Simulation summary

When Na_i (q = 0) in Na2SeO4 (space group Fddd) (28-atom simulation cell) is calculated with GGA-PBEsol, the net magnetic moment of the simulation cell (spin only) is 1 μ_B and the largest local magnetic moment (spin contribution) is 0.267 μ_B. When Ge_N (next to 3 Ga and 3 Sc) in YScGaN3 (space group P3m1) (substitution level 1/12) is calculated with GGA-PBE (remark: doubtful), the net magnetic moment of the simulation cell (spin only) is 0.242 μ_B and the largest local magnetic moment (spin contribution) is 0.041 μ_B. We ran GGA-PBE on Vac_N (q = 0) (site 1 of 2) in AuAlC2N4 (space group C2/m) (24-atom simulation cell) (remark: doubtful) and found that its net magnetic moment of the simulation cell (spin only) is 0.111 μ_B and its largest local magnetic moment (spin contribution) is 0.006 μ_B. When Se substituting for Br in CsK3Br4 (space group Im-3m) (12.5% Se) is calculated with WC, the net magnetic moment of the simulation cell (spin only) is 1 μ_B and the largest local magnetic moment (spin contribution) is 0.866 μ_B.